compound	symmetry	system	functional	remark	result
Hf (hafnium metal)	P63/mmc, No. 194	substitutional Pd dopant	optB86b-vdW on r2SCAN geometries	not checked against measurements	solution energy (against bulk Pd) -0.61 eV
Al3 Ni2	P-3m1, No. 164	Re atom occupying an Al lattice site, the lowest of the inequivalent sites, rich limits set by the pure elements or spontaneous vacancies, ignoring other compounds	r2SCAN	not checked against measurements	solution energy (Ni-rich, Re from bulk Re) 1.54 eV; solution energy (Al-rich, Re from bulk Re) 2.61 eV
HfC (hafnium(IV) carbide)	Fm-3m, No. 225	Pd atom occupying a C lattice site	optB86b-vdW on r2SCAN geometries	not checked against measurements	solution energy (against bulk Pd and diamond) 4.02 eV
Rh_i in amorphous Nb2O5	-	charge 0, mean over cells' lowest sites	r2SCAN+rVV10 on r2SCAN geometries	not checked against measurements; a learned potential made the glass; an electronic state is unsure; the glass settled further in some cells	solution energy (against bulk Rh) 1.68 eV; solution energy (against a free Rh atom) -4.11 eV
an extra Au atom in amorphous HfO2	-	charge 0, mean over cells' lowest sites	DD-PBE0 on r2SCAN geometries	not checked against measurements; a learned potential made the glass	solution energy (against a free Au atom) 0.19 eV
NbSi2 (niobium disilicide)	P6222, No. 180	Au atom occupying a Si lattice site, rich limits set by the pure elements or spontaneous vacancies, ignoring other compounds	PBEsol on r2SCAN geometries	not checked against measurements	solution energy (Nb-rich, Au from bulk Au) 0.76 eV; solution energy (Si-rich, Au from bulk Au) 1.75 eV
NbN (niobium(III) nitride)	P-6m2, No. 187	Cl bound to the Nb vacancy, Cl next to 6 N and 8 Nb, including the vacancy's formation, Cl taken from Cl2 gas, removed Nb referred to the pure element	r2SCAN+rVV10 on rescaled r2SCAN geometries	not checked against measurements	solution energy (without zero-point energy) 6.76 eV; solution energy (with zero-point energy from r2SCAN) 6.79 eV
TiSi (titanium monosilicide)	Pnma, No. 62	Nb atom occupying a Ti lattice site	RPBE on r2SCAN geometries	not checked against measurements	solution energy (against bulk Nb and bulk Ti) 0.25 eV
Ti_i in amorphous Ir45Ta55	-	relaxed from the largest voids, mean over sites	PBEsol on r2SCAN geometries	not checked against measurements; a learned potential made the glass	solution energy (against bulk Ti) -0.30 eV; solution energy at the easiest hop's saddle (against bulk Ti) 1.13 eV
TiB2 (titanium diboride)	P6/mmm, No. 191	Li atom occupying a Ti lattice site	RPBE on r2SCAN geometries	not checked against measurements; may not be converged with the cell's size	solution energy (against bulk Li and bulk Ti) 2.98 eV
an extra Ge atom in amorphous Cu50Ta50	-	relaxed from the largest voids, mean over sites	RPBE on r2SCAN geometries	not checked against measurements; a learned potential made the glass	solution energy (against bulk Ge) -0.13 eV; solution energy at the easiest hop's saddle (against bulk Ge) 0.62 eV
W2N	I41/amd	Pd on N's site	r2SCAN	not checked against measurements; the host's order may not be its lowest; the ideal crystal is unstable in this method	solution energy (against bulk Pd and N2) 6.52 eV
Al3 Ru2	I4/mmm, No. 139	C bound to the Ru vacancy, C next to 4 Ru and 1 Al, one Al atom moved from its own site to a site of Ru, including the vacancy's formation, C taken from diamond, removed Ru referred to the pure element	r2SCAN+rVV10 on rescaled r2SCAN geometries	not checked against measurements	solution energy (without zero-point energy) 3.85 eV
NbC (columbium carbide)	Fm-3m, No. 225	Be atom occupying a Nb lattice site, rich limits set by the pure elements or spontaneous vacancies, ignoring other compounds	r2SCAN	not checked against measurements	solution energy (Nb-rich, Be from bulk Be) 1.84 eV; solution energy (C-rich, Be from bulk Be) 1.77 eV
ZrN (zirconium(III) nitride)	Fm-3m, No. 225	Re atom occupying a Zr lattice site	RPBE on r2SCAN geometries	not checked against measurements	solution energy (against bulk Re and bulk Zr) 4.80 eV
glassy Sc2O3	-	one Ar atom, at one cell's lowest site, centred 2.34 Å from the nearest atom of the undisturbed glass, closest contact Ar to Sc 2.56 Å	r2SCAN on r2SCAN+rVV10 geometries	not checked against measurements; a learned potential made the glass	solution energy (from the free gas, negative if bound) 1.83 eV
an extra Sc atom in fluorosilicate glass (SiOF) with 7% F	-	charge +3, Fermi level at mid-gap, mean over cells' lowest sites	PBEsol on r2SCAN geometries	not checked against measurements; the glass is a bond-switching model	solution energy (against bulk Sc) 2.08 eV; solution energy (against a free Sc atom) -2.46 eV
Ir_i in amorphous La2Si2O7	-	charge +1, Fermi level at mid-gap, mean over cells' lowest sites	r2SCAN+rVV10 on r2SCAN geometries	not checked against measurements; a learned potential made the glass	solution energy (against bulk Ir) 2.88 eV; solution energy (against a free Ir atom) -4.70 eV
interstitial Ni atom in amorphous hydrogenated silicon carbonitride, a-SiCN:H, containing 21 at.% H	-	charge +3, Fermi level at mid-gap, mean over cells' lowest sites	r2SCAN+rVV10 on r2SCAN geometries	not checked against measurements; the glass is a bond-switching model; the guest binds to a flaw of the glass in some cells; the glass settled further in some cells; charge or spin leaves the guest in some cells	solution energy (against bulk Ni) 3.87 eV; solution energy (against a free Ni atom) -0.98 eV
an extra Ge atom in amorphous ZrO2	-	charge +4, Fermi level at mid-gap, mean over cells' lowest sites	HSE06 on r2SCAN geometries	not checked against measurements; a learned potential made the glass	solution energy (against a free Ge atom) -4.88 eV
MoC (molybdenum monocarbide)	P-6m2, No. 187	Cd interstitial defect	PBEsol on r2SCAN geometries	not checked against measurements; it pushes an atom of C off its site	solution energy (against bulk Cd) 11.90 eV
glassy HfAl2O5	-	one Kr atom, at one cell's lowest site, centred 2.19 Å from the nearest atom of the undisturbed glass, closest contact Kr to O 2.75 Å	rev-vdW-DF2 on r2SCAN+rVV10 geometries	not checked against measurements; a learned potential made the glass	solution energy (from the free gas, negative if bound) 1.77 eV
NbAl3 (niobium trialuminide)	I4/mmm, No. 139	W atom occupying an Al lattice site, the lowest of the inequivalent sites, rich limits set by the pure elements or spontaneous vacancies, ignoring other compounds	PBEsol on r2SCAN geometries	not checked against measurements	solution energy (Nb-rich, W from bulk W) 1.74 eV; solution energy (Al-rich, W from bulk W) 2.31 eV
Zr_i in amorphous Ru37Ta37N26	-	relaxed from the largest voids, mean over sites	RPBE on r2SCAN geometries	not checked against measurements; a learned potential made the glass	solution energy (against bulk Zr) -0.53 eV
TaN (tantalum(III) nitride)	P-6m2, No. 187	Pt atom occupying a Ta lattice site	RPBE on r2SCAN geometries	not checked against measurements	solution energy (against bulk Pt and bulk Ta) 4.39 eV
TiSi2 (titanium disilicide)	Cmcm, No. 63	Cd atom occupying a Ti lattice site	RPBE on r2SCAN geometries	not checked against measurements	solution energy (against bulk Cd and bulk Ti) 5.00 eV
amorphous GeSe2	-	one Xe atom, at one cell's lowest site, centred 3.31 Å from the nearest atom of the undisturbed glass, closest contact Xe to Se 3.61 Å	r2SCAN on r2SCAN+rVV10 geometries	not checked against measurements; a learned potential made the glass	solution energy (from the free gas, negative if bound) 0.28 eV
C1 N1 Ti2	I41/amd, No. 141	Au atom occupying a C lattice site, an ordered alloy	optB86b-vdW on r2SCAN geometries	not checked against measurements	solution energy (against bulk Au and diamond) 5.73 eV
Mo2C (molybdenum hemicarbide)	Pbcn, No. 60	Pd interstitial defect	RPBE on r2SCAN geometries	not checked against measurements	solution energy (against bulk Pd) 5.29 eV
Zr (zirconium)	P63/mmc, No. 194	Pd interstitial defect	optB86b-vdW on r2SCAN geometries	not checked against measurements	solution energy (against bulk Pd) 0.85 eV
Ru1 Ti1	Pm-3m, No. 221	Nb atom occupying a Ti lattice site	PBEsol on r2SCAN geometries	not checked against measurements	solution energy (against bulk Nb and bulk Ti) 0.99 eV
N3 Ta4	I4/mmm, No. 139	Rh atom occupying a N lattice site, vacancy-ordered rock-salt structure, the lowest of the inequivalent sites	RPBE on r2SCAN geometries	not checked against measurements	solution energy (against bulk Rh and N2) 5.84 eV